| compound | symmetry | case | method | remark | result |
|---|---|---|---|---|---|
| wurtzite AlN | P63mc | As on Al's site, in its lowest form at each charge | hybrid DFT (HSE06) | not checked against measurements | relaxation volume in charge state -2 with the Fermi level at the valence band maximum 14.2 Å3; relaxation volume ΔV_rel of the -2 charge state, Fermi energy at the conduction band edge 0.2 Å3; formation energy shift per percent of tensile biaxial (001) strain, q = -2, at EF = EV -388 meV/%; rate of change of the formation energy with uniaxial-stress tensile strain along [100], q = -2, Fermi energy at the valence band edge, lowest value over orientations -157 meV/%; formation energy change per unit tensile strain under [100] uniaxial stress, highest value over orientations, q = -2, EF at the valence band maximum -99 meV/% |
| monoclinic HfO2 | P21/c | vanadium-on-hafnium substitution, charge state +1 | DFT-PBEsol | - | on-site force constant of V along the softest direction 18.2 eV/Å²; V self-force constant in the principal direction of intermediate stiffness 23.7 eV/Å²; largest eigenvalue of the on-site force-constant matrix of V 27.4 eV/Å² |